Compound, Space group, Functional, Calculated max. energy gap near EF [eV], Calculated energy gap between occupied and unoccupied states [eV]
monoclinic Co₃C₂Se₂O₁₀, "C2/m, No. 12", GW (G₀W₀@r2SCAN), 3.071, 3.071
orthorhombic Cd₂ZnO₃, "Imm2, No. 44", HSE06, 1.273, 1.273